Calculated properties

Formula, Space group, System, Functional, Remark, Result
orthorhombic SiSe, Cmc21, -, r2SCAN+rVV10, -, bulk modulus B0 30 GPa
monoclinic ordered BeGeSb0.5P1.5, C2, -, HSE06 hybrid DFT, -, "smallest vertical energy difference, up to 5 eV, between the electron band and the next band near the conduction band edge in HSE06 0.04 eV"
NbGa3(101) [I4/mmm] on GeO2(10-11) [P3121], -, -, r2SCAN+rVV10, -, shortest interatomic distance across the interface 1.90 Å
PdHg(101) [P4/mmm] on BaWO4(101) [I41/a], -, -, r2SCAN+rVV10, -, shortest interatomic distance across the interface 2.55 Å; interface dipole (ID) 1.45 eV
HfSi2 on ZnTe(110), -, -, r2SCAN with HSE06 band edges, this method failed a lab check: a barrier's change between two contacts on one III–V crystal; this method failed a lab check: a barrier's change between two nitrides or other such compounds on Si or Ge, Schottky barrier height for electrons 0.935 eV; Schottky barrier height for holes 1.02 eV
RuAl(110) on Mo2C(111) (ζ-Fe2N structure), -, -, r2SCAN+rVV10, -, work of separation (WoS) 3.60 J/m^2; adhesion work (no more than twice the surface energy of the metal) 3.60 J/m^2; θc 70.5 deg; metal–substrate distance 1.66 Å
K3As(10-10) [P63/mmc] on CuGaSe2(103) [I-42d], -, -, r2SCAN+rVV10, -, work of interfacial separation 0.980 J/m^2; shortest interatomic distance across the interface 2.42 Å; interface dipole (ID) -3.15 eV
Fm-3m SrO(100) on Cmcm Sr3Sn2O7(100), -, -, r2SCAN+rVV10 with HSE06 band edges, -, ΔEv (SrO relative to Sr3Sn2O7) 0.347 eV; ΔEc (SrO relative to Sr3Sn2O7) 0.992 eV
Mo5Si3 deposited on Ge(111), -, -, r2SCAN with HSE06 band edges, -, Schottky barrier height for electrons 0.661 eV; Schottky barrier height for holes -0.00831 eV
GeO2(100) [P42/mnm] on MnO2(100) [P42/mnm], -, -, r2SCAN+rVV10, -, work of interfacial separation 3.19 J/m^2; shortest interatomic distance across the interface 1.90 Å; interface dipole (ID) 0.782 eV
tetragonal ordered GeTe0.8Se0.2, I4/mmm, -, r2SCAN+rVV10, -, formation energy 0.0 eV/atom
SrNbO3(101) [Pnma] on ZrO2(001) [P42/nmc], -, -, r2SCAN+rVV10, this method failed a lab check: work of separation, work of interfacial separation 1.43 J/m^2
Cu(100) [Fm-3m] on CaMoO4(001) [I41/a], -, -, r2SCAN+rVV10, -, shortest interatomic distance across the interface 2.03 Å; interface dipole (ID) 0.463 eV
Sb(0001) [R-3m] on CaWO4(001) [I41/a], -, -, r2SCAN+rVV10, this method failed a lab check: work of separation, work of interfacial separation 0.291 J/m^2
Pd deposited on Ge(111), -, -, r2SCAN meta-GGA, -, energy per unit interface area -3.21 J/m^2
Ga2AsP(100) [P-4m2] [zincblende (110)] on AgScO2(01-12) [R-3m], -, -, r2SCAN+rVV10, -, work of interfacial separation 0.878 J/m^2; shortest interatomic distance across the interface 1.63 Å; interface dipole (ID) 1.20 eV
Ca2Si(001) [Pnma]/La2SiO5(10-1) [P21/c] heterointerface, -, -, r2SCAN+rVV10 with HSE06 band edges, -, ΔEv (Ca2Si relative to La2SiO5) 4.31 eV; ΔEc (Ca2Si relative to La2SiO5) -1.25 eV
BaSe3(101) [P-421m]/MgI2(0001) [P-3m1] heterointerface, -, -, r2SCAN+rVV10 with HSE06 band edges, -, ΔEv (BaSe3 relative to MgI2) 1.71 eV; ΔEc (BaSe3 relative to MgI2) -0.569 eV
Ia-3 Sc2O3(100) on Pn-3m SiC2N4(100), -, -, r2SCAN+rVV10 with HSE06 band edges, -, ΔEv (Sc2O3 relative to SiC2N4) 1.99 eV; ΔEc (Sc2O3 relative to SiC2N4) 2.11 eV
AlInAs2(112) [P-4m2] [zincblende (110)]/Cu3TaSe4(110) [P-43m] heterointerface, -, -, r2SCAN+rVV10 with HSE06 band edges, -, ΔEv (AlInAs2 relative to Cu3TaSe4) 0.509 eV; ΔEc (AlInAs2 relative to Cu3TaSe4) -0.488 eV
I4/mcm W5Si3(100) on Fm-3m CaSe(100), -, -, r2SCAN+rVV10, -, shortest interatomic distance across the interface 2.59 Å; interface dipole (ID) 1.17 eV
InAlSb (81.25% In)–InAlSb (62.5% In) heterointerface (substrate: InSb(001)), -, -, HSE06 + SOC, -, ΔEc (In0.625Al0.375Sb relative to In0.8125Al0.1875Sb) 0.192 eV; ΔEv (In0.8125Al0.1875Sb relative to In0.625Al0.375Sb) 0.0275 eV; theoretical band gap Eg of In0.8125Al0.1875Sb 0.309 eV; theoretical band gap Eg of In0.625Al0.375Sb 0.528 eV
C14 VBe2, P63/mmc, (10-11) surface, r2SCAN meta-GGA, -, surface energy γ 3.0 J/m^2
SrSn(010) [Cmcm] on Ru(10-10) [P63/mmc], -, -, r2SCAN+rVV10, -, work of interfacial separation 2.15 J/m^2; shortest interatomic distance across the interface 2.75 Å; work function of SrSn minus that of Ru -2.75 eV